First-principles data

Formula  Case  Functional  Remark  Quadrupole coupling C_Q of ¹⁷O [MHz]  Field-gradient asymmetry η
amorphous InGaZnO4  O atom (bonded to 1 In and 3 Zn; 2.57 Å from the defect) at an O vacancy holding two H (charge 0; as two H on metals; the missing O was bonded to 2 In, 1 Ga and 1 Zn; nearest metals Ga at 2.1 Å, In at 2.2 Å, Zn at 2.3 Å, In at 2.5 Å and Zn at 3.2 Å)  DFT-r2SCAN  such values missed their lab check; a learned potential made the glass  -2.71  0.67